r²SCAN run on cubic CoMoTi2 (space group Fm-3m) finished: 400–700 nm absorption cross section per volume of a sphere in water in the small-particle limit = 8.4 μm²/μm³, 700–1350 nm absorption cross section per volume of a sphere in water in the small-particle limit = 3.9 μm²/μm³
r²SCAN run on orthorhombic GaPt4Sc2Si (space group Amm2) finished: 400–700 nm absorption cross section per volume of a sphere in water in the small-particle limit = 12 μm²/μm³, 700–1350 nm absorption cross section per volume of a sphere in water in the small-particle limit = 5.0 μm²/μm³
r²SCAN run on CaPt2B (space group P6222) finished: 400–700 nm absorption cross section per volume of a sphere in water in the small-particle limit = 19 μm²/μm³, 700–1350 nm absorption cross section per volume of a sphere in water in the small-particle limit = 6.0 μm²/μm³
r²SCAN run on Cu4Zn4Ga (space group I4/mmm) finished: 400–700 nm absorption cross section per volume of a sphere in water in the small-particle limit = 15 μm²/μm³, 700–1350 nm absorption cross section per volume of a sphere in water in the small-particle limit = 2.6 μm²/μm³
r²SCAN run on MgCu7 (space group Fm-3m) finished: 400–700 nm absorption cross section per volume of a sphere in water in the small-particle limit = 31 μm²/μm³, 700–1350 nm absorption cross section per volume of a sphere in water in the small-particle limit = 0.98 μm²/μm³
r²SCAN run on Pt15AlSn4 (space group P4/mmm) finished: 400–700 nm absorption cross section per volume of a sphere in water in the small-particle limit = 9.6 μm²/μm³, 700–1350 nm absorption cross section per volume of a sphere in water in the small-particle limit = 2.1 μm²/μm³
r²SCAN run on MgZr2Rh2 (space group Immm) finished: 400–700 nm absorption cross section per volume of a sphere in water in the small-particle limit = 13 μm²/μm³, 700–1350 nm absorption cross section per volume of a sphere in water in the small-particle limit = 5.6 μm²/μm³
r²SCAN run on hexagonal Pd6SiAs2 (space group P-62m) finished: 400–700 nm absorption cross section per volume of a sphere in water in the small-particle limit = 15 μm²/μm³, 700–1350 nm absorption cross section per volume of a sphere in water in the small-particle limit = 5.0 μm²/μm³
r²SCAN run on monoclinic AuPt2Ge4 (space group C2/m) finished: 400–700 nm absorption cross section per volume of a sphere in water in the small-particle limit = 14 μm²/μm³, 700–1350 nm absorption cross section per volume of a sphere in water in the small-particle limit = 3.9 μm²/μm³
r²SCAN run on tetragonal InPt4Sr2As3 (space group P-4m2) finished: 400–700 nm absorption cross section per volume of a sphere in water in the small-particle limit = 24 μm²/μm³, 700–1350 nm absorption cross section per volume of a sphere in water in the small-particle limit = 7.4 μm²/μm³
r²SCAN run on tetragonal In4Ag (space group I4/m) finished: 400–700 nm absorption cross section per volume of a sphere in water in the small-particle limit = 4.5 μm²/μm³, 700–1350 nm absorption cross section per volume of a sphere in water in the small-particle limit = 1.2 μm²/μm³
r²SCAN run on Y2Pt2In3 (space group C2/m) finished: 400–700 nm absorption cross section per volume of a sphere in water in the small-particle limit = 20 μm²/μm³, 700–1350 nm absorption cross section per volume of a sphere in water in the small-particle limit = 5.3 μm²/μm³
r²SCAN run on Mg8Zn2Ga3 (space group Cmmm) finished: 400–700 nm absorption cross section per volume of a sphere in water in the small-particle limit = 11 μm²/μm³, 700–1350 nm absorption cross section per volume of a sphere in water in the small-particle limit = 3.4 μm²/μm³
r²SCAN run on monoclinic Al4Ca3Si2 (space group C2/m) finished: 400–700 nm absorption cross section per volume of a sphere in water in the small-particle limit = 12 μm²/μm³, 700–1350 nm absorption cross section per volume of a sphere in water in the small-particle limit = 6.3 μm²/μm³
r²SCAN+rVV10 run on Ca12Bi4N3S (space group Im-3m) finished: 400–700 nm absorption cross section per volume of a sphere in water in the small-particle limit = 6.2 μm²/μm³, 700–1350 nm absorption cross section per volume of a sphere in water in the small-particle limit = 3.0 μm²/μm³
r²SCAN run on rhombohedral Sc8Ge3Te4Se (space group R-3m) finished: 400–700 nm absorption cross section per volume of a sphere in water in the small-particle limit = 15 μm²/μm³, 700–1350 nm absorption cross section per volume of a sphere in water in the small-particle limit = 5.1 μm²/μm³
r²SCAN run on monoclinic InNiLa3 (space group C2/m) finished: 400–700 nm absorption cross section per volume of a sphere in water in the small-particle limit = 17 μm²/μm³, 700–1350 nm absorption cross section per volume of a sphere in water in the small-particle limit = 4.9 μm²/μm³
r²SCAN run on monoclinic Ga2Zn5Au (space group Cm) finished: 400–700 nm absorption cross section per volume of a sphere in water in the small-particle limit = 9.3 μm²/μm³, 700–1350 nm absorption cross section per volume of a sphere in water in the small-particle limit = 2.8 μm²/μm³
r²SCAN run on orthorhombic ZnIr3RhB3 (space group Pmmm) finished: 400–700 nm absorption cross section per volume of a sphere in water in the small-particle limit = 13 μm²/μm³, 700–1350 nm absorption cross section per volume of a sphere in water in the small-particle limit = 7.5 μm²/μm³
r²SCAN run on orthorhombic AlNbHf (space group Imma) finished: 400–700 nm absorption cross section per volume of a sphere in water in the small-particle limit = 15 μm²/μm³, 700–1350 nm absorption cross section per volume of a sphere in water in the small-particle limit = 4.6 μm²/μm³
r²SCAN run on Mg2Zn (space group Pnma) finished: 400–700 nm absorption cross section per volume of a sphere in water in the small-particle limit = 5.9 μm²/μm³, 700–1350 nm absorption cross section per volume of a sphere in water in the small-particle limit = 1.7 μm²/μm³
r²SCAN run on NdPt (space group Cmcm) finished: 400–700 nm absorption cross section per volume of a sphere in water in the small-particle limit = 14 μm²/μm³, 700–1350 nm absorption cross section per volume of a sphere in water in the small-particle limit = 9.7 μm²/μm³
r²SCAN run on ScNi2Cu3 (space group P6/mmm) finished: 400–700 nm absorption cross section per volume of a sphere in water in the small-particle limit = 16 μm²/μm³, 700–1350 nm absorption cross section per volume of a sphere in water in the small-particle limit = 5.1 μm²/μm³
r²SCAN run on tetragonal PdIrNi2Si2 (space group P4mm) finished: 400–700 nm absorption cross section per volume of a sphere in water in the small-particle limit = 13 μm²/μm³, 700–1350 nm absorption cross section per volume of a sphere in water in the small-particle limit = 3.9 μm²/μm³
r²SCAN run on tetragonal Sn4RuSc (space group I4/mcm) finished: 400–700 nm absorption cross section per volume of a sphere in water in the small-particle limit = 11 μm²/μm³, 700–1350 nm absorption cross section per volume of a sphere in water in the small-particle limit = 4.2 μm²/μm³
r²SCAN+rVV10 run on monoclinic SiBiP (space group Cc) finished: 400–700 nm absorption cross section per volume of a sphere in water in the small-particle limit = 10 μm²/μm³, 700–1350 nm absorption cross section per volume of a sphere in water in the small-particle limit = 11 μm²/μm³
r²SCAN run on orthorhombic Nb2Ti3B6 (space group Cmmm) finished: 400–700 nm absorption cross section per volume of a sphere in water in the small-particle limit = 12 μm²/μm³, 700–1350 nm absorption cross section per volume of a sphere in water in the small-particle limit = 5.7 μm²/μm³
r²SCAN run on tetragonal ZnZrSc2N (space group P4/mmm) finished: 400–700 nm absorption cross section per volume of a sphere in water in the small-particle limit = 13 μm²/μm³, 700–1350 nm absorption cross section per volume of a sphere in water in the small-particle limit = 4.3 μm²/μm³
r²SCAN run on hexagonal Ta3Se4 (space group P63/m) finished: 400–700 nm absorption cross section per volume of a sphere in water in the small-particle limit = 12 μm²/μm³, 700–1350 nm absorption cross section per volume of a sphere in water in the small-particle limit = 2.9 μm²/μm³
r²SCAN run on tetragonal InNiPt2 (space group P4/mmm) finished: 400–700 nm absorption cross section per volume of a sphere in water in the small-particle limit = 15 μm²/μm³, 700–1350 nm absorption cross section per volume of a sphere in water in the small-particle limit = 3.7 μm²/μm³
r²SCAN run on trigonal Zn2IrZr3 (space group P-3m1) finished: 400–700 nm absorption cross section per volume of a sphere in water in the small-particle limit = 17 μm²/μm³, 700–1350 nm absorption cross section per volume of a sphere in water in the small-particle limit = 4.6 μm²/μm³
r²SCAN run on tetragonal Ir6HfSc (space group P4/mmm) finished: 400–700 nm absorption cross section per volume of a sphere in water in the small-particle limit = 13 μm²/μm³, 700–1350 nm absorption cross section per volume of a sphere in water in the small-particle limit = 4.1 μm²/μm³